Computed values

potarite (PdHg) (P4/mmm, #123) by r²SCAN -> 300 K resistivity of 8-nm-wide square nanowires calculated with the r²SCAN functional 16.3 μΩ-cm
Ni3CdInS2 (R-3m, #166) by r²SCAN -> 300 K resistivity of 8-nm-wide square nanowires calculated with the r²SCAN functional 26.4 μΩ-cm
Sc2TcCu (P4/mmm, #123) by r²SCAN -> 300 K resistivity of 8-nm-wide square nanowires calculated with the r²SCAN functional 16.7 μΩ-cm
RbCo2As2 (I4/mmm) by r²SCAN -> 300 K resistivity of 8-nm-wide square nanowires calculated with the r²SCAN functional 30.2 μΩ-cm
LaScSi2H2 (Amm2, #38) by r²SCAN -> 300 K resistivity of 8-nm-wide square nanowires calculated with the r²SCAN functional 39.0 μΩ-cm
Li2Pt2H3 (Cmmm, #65) by r²SCAN -> 300 K resistivity of 8-nm-wide square nanowires calculated with the r²SCAN functional 6.1 μΩ-cm
Th2Ag (I4/mcm, #140) by r²SCAN -> 300 K resistivity of 8-nm-wide square nanowires calculated with the r²SCAN functional 46.8 μΩ-cm
ZrP (R3m) by r²SCAN -> 300 K resistivity of 8-nm-wide square nanowires calculated with the r²SCAN functional 67.9 μΩ-cm
MgCu2CdSb2 (P-4m2) by r²SCAN -> 300 K resistivity of 8-nm-wide square nanowires calculated with the r²SCAN functional 42.5 μΩ-cm
GaZr2GeTe2 (P-4m2, #115) by r²SCAN -> 300 K resistivity of 8-nm-wide square nanowires calculated with the r²SCAN functional 51.0 μΩ-cm
ScSbTe (P4/nmm, #129) by r²SCAN -> 300 K resistivity of 8-nm-wide square nanowires calculated with the r²SCAN functional 48.8 μΩ-cm
TcRuAl2 (P4/nmm, #129) by r²SCAN -> 300 K resistivity of 8-nm-wide square nanowires calculated with the r²SCAN functional 36.1 μΩ-cm